Computed values

a free-standing (011) film of 8 cation layers cut from polar orthorhombic (Pca21) ZrO2 (polar axis c, with 3 × (O replaced by 2 F) on each face per 38 Å² cell) was studied in PBEsol on r2SCAN+rVV10 geometries (remark: not checked against measurements; includes the effect of the field from its faces' net charge), where its excess energy per surface area (mean of both faces, relative to the crystal and free HF and H2O at 0 K) equals -0.768 J/m² and its energy relative to the bulk monoclinic (P21/c) phase and free HF and H2O at 0 K equals -174.5 meV per cation. Within HSE06 on r2SCAN+rVV10 geometries, a free-standing (101) slab of polar orthorhombic (Pca21) Hf0.5Zr0.5O2 with 8 cation layers (polar c axis, alternating Hf and Zr planes, 1 O adsorbed as peroxide on each surface per 37 Å² cell) (remark: not checked against measurements; includes the effect of the field from its faces' net charge; it may have no barrier to the lower form; only metastable) is found to have an excess energy per surface area (mean of both faces, relative to the crystal and free O2 at 0 K) of 1.715 J/m² and an energy relative to the bulk monoclinic (P21/c) phase and free O2 at 0 K of 559.0 meV per cation. Within PBEsol on r2SCAN+rVV10 geometries, a substrate-free ultrathin HfO2 film (polar orthorhombic Pmn21 parent phase, (011) orientation, 5 cation layers) (indexed with a = 3.4 Å, b = 5.1 Å, c = 3.8 Å, 2 × (O → NH) per 43 Å² on each surface) (remark: not checked against measurements; includes the effect of the field from its faces' net charge; it may have no barrier to the lower form; only metastable) is found to have an excess energy per surface area (mean of both faces, relative to the crystal and free NH3 and H2O at 0 K) of 2.270 J/m² and an energy relative to the bulk monoclinic (P21/c) phase and free NH3 and H2O at 0 K of 730.5 meV per cation.